Computed values

RPBE predicts that the (0001) facet of Ni₂SiTe₂ (space group P6₃/mmc) has a ΔE_COOH* (RPBE) of 1.06 eV, a ΔE_HCOO* (RPBE) of 0.64 eV and a DFT-RPBE adsorption energy of COOH relative to that of HCOO of 0.424 eV.
r²SCAN predicts that BeCo₂Ti (space group Fm-3m) has a mean atomic volume of 11 Å³/atom.
r2SCAN+rVV10 gives ordered CdTe₀.₇₅Se₀.₂₅ (space group Pmm2) a theoretical density of 5.74 g/cm³, an E_compound − E_competing phases of 8 meV/atom and a cohesive energy of 2.49 eV/atom.
r2SCAN+rVV10 predicts that AgLaSb₂ (space group P4/nmm) has a theoretical density of 7.70 g/cm³, an E_compound − E_competing phases of -63 meV/atom, a cohesive energy of 4.11 eV/atom and a density of states at the Fermi level of 0.17 per eV per atom.
r²SCAN gives Ba11Bi9O30 (space group P-1) a ΔEf of -2.0 eV/atom.
r²SCAN gives InTi₄C₂ (space group Cmcm) an elongation of the Wulff shape of 1.05, a Wulff shape flatness of 1.002, an area fraction of the dominant facet family in the Wulff shape of 40 %, a weighted surface energy γ̄ (Wulff shape) of 1.87 J m-2, an E_f of a 5 nm nanoparticle of -0.441 eV/atom and a sphericity Ψ of the equilibrium particle shape of 0.91.
HSE06 gives InCu₂Se₂S (space group P-3m1) a net spin moment of 0.0 μ_B/atom.
r2SCAN+rVV10 gives VNi₂Te₃ (space group P2₁/m) an elongation of the Wulff shape of 1.15, a Wulff shape flatness of 3.52, an area fraction of the dominant facet family in the Wulff shape of 61 %, a weighted surface energy γ̄ (Wulff shape) of 0.42 J m-2, an E_f of a 5 nm nanoparticle of -0.250 eV/atom and a sphericity Ψ of the equilibrium particle shape of 0.69.
r2SCAN+rVV10 gives ordered Cd₀.₈Zn₀.₂Te (space group I-4) a mean atomic volume of 33 Å³/atom.
r²SCAN predicts that NaErTi2O6 (space group Pmn21) has a ΔEf of -3.4 eV/atom.
r²SCAN predicts that Mn3Fe3Ga2 (space group Pmmm) has a mean atomic volume of 13 Å³/atom.
RPA, on RPBE's structures predicts that the (10-10) surface of LaPd2Al3 (space group P6/mmm) has a ΔE_H* (RPA) of -0.57 eV.